{"compound": "an O vacancy with added Cl near the interface of monoclinic HfO2(001) on amorphous SiO2", "system": "0.2 Å into the monoclinic HfO2 from interface 1", "method": "HSE", "remark": "one site in one model; the defect moves or rebonds away from this site; includes a wider rearrangement of the stack; its depth differs with its charge; this method missed its lab check", "(+1/-1) charge transition level above the VBM of monoclinic HfO2 [eV]": 4.38}